When orthorhombic WTeSe (space group Pnma, No. 62) is calculated with r2SCAN, the computed band gap is 1.26 eV.

We ran r2SCAN on tetragonal Li2SrTiO4 (space group I-42m, No. 121) and found that its hydrostatic piezoelectric coefficient is 0.0 pC/N, its largest piezoelectric shear coefficient is 25.5 pC/N and its largest coupling of a shear thickness vibration is 12.9 %.

When hexagonal Y(NH2)3 (space group P63, No. 173) is calculated with r2SCAN+D3, the density is 2.15 g/cm³ and the energy above competing phases is 15 meV/atom.

When monoclinic Y4N2Te3 (space group C2/m, No. 12) is calculated with r2SCAN, the net magnetic moment is 0.00 μB/atom.

When trigonal Ti4Ag3O (space group P-3m1, No. 164) is calculated with r2SCAN, the net magnetic moment is 0.00 μB/atom.

We ran r2SCAN on Pb2La2O7 (space group Fd-3m) and found that its mean electron effective mass is 0.36 m_e.

We ran PBEsol on cubic CaIrH3 (space group Pm-3m, No. 221) and found that its resistivity at 300 K of a square wire 8 nm wide is 4.4 μΩ cm.

When Ta2BS2 (space group R-3m) is calculated with r2SCAN+rVV10, the highest plasma frequency of any direction is 5.19 eV and the mean plasma frequency within the layers is 5.19 eV.